Simulation summary

formula, symmetry, system, method, result
Sn2GeSi, P-3m1, "(10-10) surface, 14.6 Å film, hydrogen-capped", r2SCAN+SOC, vacuum work function 4.2 eV
HfZr4C4N, I4/mmm, "(110) surface, 7.0 Å film", HSE, theoretical electronic band gap 0.0 eV
Ni3Ge, -, "thin film exposing the (100) face, approximately 9 Å thick, with Ru on the outermost Ni sites", HISS, vacuum work function 5.0 eV
SrCa3Pd2Ni2As8, Cm, -, MACE-MPA-0 (machine-learned potential), atomic volume 20 Å^3/atom